compound & system & method & remark & result \\
\hline
Pt(MeCp)Me3 adsorbed on Si0.5Ge0.5(100)-(2×1), with one Cl on each dimer atom & adsorbed as the whole molecule, 0.82 per square nanometre & r2SCAN+rVV10 & one random arrangement of the alloy & net QTAIM charge of the adsorbate 0.02 e; vacuum level shift ΔE$_{vac}$ due to adsorption -0.10 eV \\
Hf(MeCp)2Me(OMe) adsorbed on Ru(0001), with a full layer of H in fcc hollows & adsorbed as the whole molecule, 0.63 per square nanometre & r2SCAN+rVV10 & - & net QTAIM charge of the adsorbate 0.01 e; change in surface work function due to the adsorbate -0.47 eV \\
C$_{2}$H$_{4}$ adsorbate on a clean AlN(10$\bar{1}$0) substrate & adsorbed as the whole molecule, 1.08 per square nanometre & r2SCAN+rVV10 & - & net QTAIM charge of the adsorbate -0.46 e; vacuum level shift ΔE$_{vac}$ due to adsorption 0.09 eV \\
AlCl3 adsorbate on a bare β-Mo2N(001) slab & molecular adsorption, coverage 0.69 nm⁻² & r2SCAN+rVV10 & the surface is metastable, as it has a lower form & net QTAIM charge of the adsorbate -0.42 e; change in surface work function due to the adsorbate 0.39 eV \\
SiCl$_{2}$ on Ni/Si-terminated NiSi(111) with 3.5 preadsorbed Cl atoms/nm² & lateral cell area: 1.16 nm² & rev-vdW-DF2 & - & net atoms-in-molecules (AIM) charge of the adsorbate -0.09 e; ΔΦ (after minus before adsorption) 0.11 eV; maximum harmonic vibrational wavenumber of the adsorbate 476 1/cm \\
TiCp(OMe)3 adsorbed on α-cristobalite SiO2(101) with 4.9 single silanols per nm² & coverage 0.61 per nm², intact & r2SCAN+rVV10 & - & net QTAIM charge of the adsorbate 0.08 e; vacuum level shift ΔE$_{vac}$ due to adsorption -0.98 eV \\
SiHN(C(CH3)(NCH(CH3)2))(CH(CH3)2) adsorbed on Ni-terminated δ-Ni2Si(100) (axes b < a < c) & - & rev-vdW-DF2 & - & net atoms-in-molecules (AIM) charge of the adsorbate 0.38 e; adsorbate-induced work function change, one adsorbate per 1.57 nm² -1.34 eV; maximum harmonic vibrational wavenumber of the adsorbate 3067 1/cm \\
CHCHCHC/HfSi(210) (Si termination, lattice parameters b < c < a) & - & rev-vdW-DF2 & - & net atoms-in-molecules (AIM) charge of the adsorbate -2.22 e; adsorbate-induced work function change, one adsorbate per 1.07 nm² -0.26 eV; maximum harmonic vibrational wavenumber of the adsorbate 3069 1/cm \\
CH3N(CH)NH adsorbed on Pt(111) & - & rev-vdW-DF2 & - & net atoms-in-molecules (AIM) charge of the adsorbate 0.07 e; adsorbate-induced work function change, one adsorbate per 1.29 nm² -1.50 eV; maximum harmonic vibrational wavenumber of the adsorbate 3370 1/cm \\
HF on fluorinated α-Al$_{2}$O$_{3}$(0001) with 15.3 bridging F/nm² & adsorbed as the whole molecule, 0.73 per square nanometre & r2SCAN+rVV10 & - & net QTAIM charge of the adsorbate -0.01 e; vacuum level shift ΔE$_{vac}$ due to adsorption 0.45 eV \\
adsorbed CH$_{2}$CHC on Si–Ti-terminated C54-TiSi$_{2}$(131) (lattice constants ordered a < b < c) & - & rev-vdW-DF2 & - & net atoms-in-molecules (AIM) charge of the adsorbate -1.54 e; adsorbate-induced work function change, one adsorbate per 1.11 nm² -0.03 eV; maximum harmonic vibrational wavenumber of the adsorbate 3124 1/cm \\
Al(N(CH3)3) adsorbed on Mo(110) & - & rev-vdW-DF2 & - & net atoms-in-molecules (AIM) charge of the adsorbate 0.82 e; adsorbate-induced work function change, one adsorbate per 1.12 nm² -1.76 eV; maximum harmonic vibrational wavenumber of the adsorbate 3039 1/cm \\
Si(CH$_{3}$)$_{3}$_ads on tungsten (110) & - & rev-vdW-DF2 & - & net atoms-in-molecules (AIM) charge of the adsorbate -0.28 e; adsorbate-induced work function change, one adsorbate per 1.14 nm² -0.75 eV; maximum harmonic vibrational wavenumber of the adsorbate 3034 1/cm \\
InMe3 adsorbed on chlorinated rutile TiO2(110), with 2.6 terminal Cl and 2.6 bridging Cl per nm² & adsorbed as the whole molecule, 0.87 per square nanometre & r2SCAN+rVV10 & partly dissociated, with a bond stretched by over 18%; at best metastable, as a reacted form is lower in r2SCAN+rVV10 & net QTAIM charge of the adsorbate 0.32 e; vacuum level shift ΔE$_{vac}$ due to adsorption -1.14 eV \\
NH3 adsorbed on chlorinated monoclinic HfO2(-111), with 2.3 terminal Cl and 6.9 bridging Cl per nm² & coverage 0.76 per nm², intact & r2SCAN+rVV10 & - & net QTAIM charge of the adsorbate 0.10 e; vacuum level shift ΔE$_{vac}$ due to adsorption -0.55 eV \\
CF3COOH adsorbed on TiN(111), with a full layer of O in the places of the next N, and H on one O in three & coverage 1.08 per nm², intact & r2SCAN+rVV10 & an idealized termination & net QTAIM charge of the adsorbate -0.06 e; change in surface work function due to the adsorbate 0.81 eV \\
atomic F adsorbed on Si(111), with one OH on each top Si atom & surface coverage 0.87 /nm² & r2SCAN+rVV10 & an idealized termination; a bond of the surface opens & net QTAIM charge of the adsorbate -0.90 e; vacuum level shift ΔE$_{vac}$ due to adsorption 0.28 eV; absolute Hirshfeld spin moment of the adsorbate 0.03 μB \\
MoO$_{2}$Cl$_{2}$ on clean Rh(111) & adsorbed as the whole molecule, 1.01 per square nanometre & r2SCAN+rVV10 & at best metastable, as a reacted form is lower in r2SCAN+rVV10 & net QTAIM charge of the adsorbate -0.57 e; change in surface work function due to the adsorbate 0.56 eV \\
CO$_{2}$ adsorbate on a clean NiAl(110) substrate & adsorbed as the whole molecule, 1.08 per square nanometre & r2SCAN+rVV10 & at best metastable, as a reacted form is lower in r2SCAN+rVV10 & net QTAIM charge of the adsorbate -1.50 e; change in surface work function due to the adsorbate 0.33 eV \\
HCO on F/Ir(111) at an F precoverage of 13.6 atoms/nm² & lateral cell area: 1.03 nm² & rev-vdW-DF2 & - & net atoms-in-molecules (AIM) charge of the adsorbate 0.03 e; ΔΦ (after minus before adsorption) -0.44 eV; maximum harmonic vibrational wavenumber of the adsorbate 2942 1/cm \\
CH2C(O)CHCO adsorbed on Cu(111) & - & rev-vdW-DF2 & - & net atoms-in-molecules (AIM) charge of the adsorbate -0.44 e; adsorbate-induced work function change, one adsorbate per 0.9 nm² -0.54 eV; maximum harmonic vibrational wavenumber of the adsorbate 3100 1/cm \\
adsorbed Ta(CH$_{3}$O)$_{3}$(NH) on ε-TaN(10$\bar{1}$1) (N termination) & - & rev-vdW-DF2 & - & net atoms-in-molecules (AIM) charge of the adsorbate -0.53 e; adsorbate-induced work function change, one adsorbate per 1.12 nm² -0.95 eV; maximum harmonic vibrational wavenumber of the adsorbate 3267 1/cm \\
HNMe2 adsorbed on bare GaAs(110) & coverage 0.74 per nm², intact & r2SCAN+rVV10 & - & net QTAIM charge of the adsorbate 0.10 e; vacuum level shift ΔE$_{vac}$ due to adsorption -0.70 eV \\
SiH$_{3}$ adsorbed on the Co/Si termination of CoSi(100) & - & rev-vdW-DF2 & - & net atoms-in-molecules (AIM) charge of the adsorbate 0.06 e; adsorbate-induced work function change, one adsorbate per 1.17 nm² -0.02 eV; maximum harmonic vibrational wavenumber of the adsorbate 2101 1/cm \\
MoI$_{2}$ surface species on an MoSi$_{2}$(112) slab (tetragonal, Si-terminated) & - & rev-vdW-DF2 & - & net atoms-in-molecules (AIM) charge of the adsorbate -0.51 e; adsorbate-induced work function change, one adsorbate per 1.24 nm² 0.16 eV; maximum harmonic vibrational wavenumber of the adsorbate 242 1/cm \\
SiCl$_{4}$ on clean Co(0001) & adsorbed as the whole molecule, 1.19 per square nanometre & r2SCAN+rVV10 & at best metastable, as a reacted form is lower in r2SCAN+rVV10 & net QTAIM charge of the adsorbate -0.04 e; change in surface work function due to the adsorbate -0.59 eV; absolute Hirshfeld spin moment of the adsorbate 0.04 μB \\
AlMe2Cl adsorbed on a free monolayer of WSe2 & coverage 0.66 per nm², intact & r2SCAN+rVV10 & - & net QTAIM charge of the adsorbate -0.02 e; vacuum level shift ΔE$_{vac}$ due to adsorption 0.31 eV \\
CHCHCHCCH on Si-terminated TaSi$_{2}$(10$\bar{1}$2) & - & rev-vdW-DF2 & - & net atoms-in-molecules (AIM) charge of the adsorbate -2.54 e; adsorbate-induced work function change, one adsorbate per 1.53 nm² -0.33 eV; maximum harmonic vibrational wavenumber of the adsorbate 3019 1/cm \\
benzotriazole adsorbed on bare monoclinic WO3(001) & coverage 0.92 per nm², intact & r2SCAN+rVV10 & - & net QTAIM charge of the adsorbate 0.09 e; vacuum level shift ΔE$_{vac}$ due to adsorption -1.35 eV \\
AlCl3 on hydroxyl-covered wurtzite ZnO(0001), bridging OH density 5.6 nm⁻² & molecular adsorption, coverage 0.92 nm⁻² & r2SCAN+rVV10 & partly dissociated, with a bond stretched by over 18%; the slab has an unscreened polarization field; at best metastable, as a reacted form is lower in r2SCAN+rVV10; a bond of the surface opens & net QTAIM charge of the adsorbate 0.16 e; vacuum level shift ΔE$_{vac}$ due to adsorption 2.37 eV \\